monoclinic Na2NiZnO4 in P2/m, #10, -1.2% uniaxial strain along [100] by vdW-DF-C09 → DOS near E_F (about ±0.2 eV) 0.337 states/eV per atom
hexagonal Ba2CuAu in P6_3/mmc, #194, +1.5% uniaxial strain along [1-100], other dimensions held by HSE → DOS near E_F (about ±0.2 eV) 0.500 states/eV per atom, elastic strain energy 1.168 meV atom⁻¹, σ (uniaxial, tension positive) 0.647 GPa
tetragonal CdCaTe2 in P4/mmm, #123 by r2SCAN+SOC → DOS near E_F (about ±0.2 eV) 0.284 states/eV per atom, mean carrier speed at the Fermi energy 2.958 10⁵ m/s
Ti2S3 in R-3m by SCAN → DOS near E_F (about ±0.2 eV) 0.429 states/eV per atom
cubic HfPtNiAl in F-43m, #216 by GGA-PBEsol → DOS near E_F (about ±0.2 eV) 0.623 states/eV per atom, mean carrier speed at the Fermi energy 4.443 10⁵ m/s, polarization-averaged intraband plasma energy 4.776 eV, ρ × λ (directional average) 10.18 10⁻¹⁶ Ω m²
D022 Pd3In, +2% biaxial strain in the (110) plane, other dimensions held by r2SCAN+SOC → DOS near E_F (about ±0.2 eV) 0.397 states/eV per atom, mean carrier speed at the Fermi energy 6.673 10⁵ m/s, elastic strain energy 13.21 meV atom⁻¹, average in-plane stress (tensile positive) 6.266 GPa
rhombohedral TiInSeS in R3m, #160, on the lattice of ZrInSeS by r²SCAN → DOS near E_F (about ±0.2 eV) 0.792 states/eV per atom, mean carrier speed at the Fermi energy 2.843 10⁵ m/s, polarization-averaged intraband plasma energy 2.978 eV, Drude ħω_p (ab-plane component) 3.534 eV, free-carrier plasma energy in the c direction 1.277 eV, ρ × λ (directional average) 19.22 10⁻¹⁶ Ω m²
TaCu2Zn3 in P4/mmm by GGA-PBEsol → DOS near E_F (about ±0.2 eV) 0.372 states/eV per atom, Hill shear modulus 56.71 GPa, E_Hill 151.2 GPa, single-crystal elastic constant C11 211.5 GPa, single-crystal elastic constant C12 116.5 GPa, single-crystal elastic constant C13 136.7 GPa